Computed values

crystal, space group, system, method, remark, ionization energy [eV]
Cd4S3Te (11-20) surface, R3m, film thickness 4.2 Å, r2SCAN, -, 6.04
Al5NP3As (010) surface, Imm2, film thickness 7.5 Å, PBEsol, -, 5.18
CsAuSe2S (001) surface, C2/c, film thickness 7.0 Å, r2SCAN, -, 5.03
Ca2SiO4 (dicalcium silicate), C2/c, "(010)-oriented surface, film thickness 11.0 Å", HISS, -, 8.08
Pb6S2SeTe3 (010) surface, C2/m, film thickness 19.7 Å, HISS, -, 4.94
HgZn2Se2Te (11-20) surface, P3m1, film thickness 4.2 Å, MS0, -, 5.64
Al3PAs2 (100) surface, I-4m2, film thickness 7.9 Å, PBEsol, -, 5.47
Cs2WO2F4 (010) surface, C2/m, film thickness 6.1 Å, PBEsol, -, 5.42
L-Mg2NF (110) surface, -, film thickness 8.9 Å, r2SCAN+D3(BJ), -, 4.21
Rb2MgFeH6, P-3m1, "(11-20) surface, 9.0 Å film", v2-sregTM, -, 2.69
Pb5SnS4Se2 (10-10) surface, P-3m1, film thickness 7.3 Å, WC, -, 4.81
VCl3 (vanadium(III) chloride), P-31m, "free-standing 2D crystal, 2-layer slab", r2SCAN+D3(BJ), -, 6.63
ZrP2O6F2, P-3m1, "free-standing 2D crystal, 2-layer slab", vdW-DF2, -, 8.36
YTaN2O (110) surface, Pnma, film thickness 9.2 Å, TM, -, 5.39
CaSn2S5, Pmmn, "free-standing 2D crystal, 1-layer slab", r2SCAN+D3(BJ), -, 6.55
Na4AgI5 (11-20) surface, R-3m, film thickness 6.7 Å, LDA, -, 4.85
Ga6Te3SeS2, Cm, "free-standing 2D crystal, 1-layer slab", r2SCAN+D3(BJ), doubtful, 5.47
MgGeO3 (magnesium metagermanate), P21/m, "free-standing 2D crystal, 1-layer slab", PBEsol+D3(BJ), -, 7.82
In2AlP3 (110) surface, Cmc21, film thickness 4.0 Å, LDA, -, 5.86
Tl4InBr5 (110) surface, I4/m, film thickness 14.6 Å, PBEsol, -, 4.88
InAl2B2As5 (11-20) surface, R3m, film thickness 3.8 Å, r2SCAN+D3(BJ), -, 5.66
α-HoSF (100) surface, -, film thickness 3.7 Å, HSE06, -, 7.06
KNaTl2O2 (010) surface, Cm, film thickness 7.1 Å, SOGGA, -, 3.74
Ge4SSe3, -, free-standing 2D crystal, HSE06, -, 4.55